How well do first-principles methods describe Be17Hf2 (R-3m)?

Lattice constant c
- calculated, DFT-r2SCAN: 10.89 Å
- experiment: 10.93 Å (Nb2Be17 type)

Lattice constant a
- calculated, DFT-r2SCAN: 7.467 Å
- experiment: 7.494 Å (Nb2Be17 type)
- experiment: 7.499 Å (Th2Zn17 type)

Density
- calculated, DFT-r2SCAN: 4.83 g/cm³
- experiment: 4.78 g/cm³ (rhombohedral, X-ray density)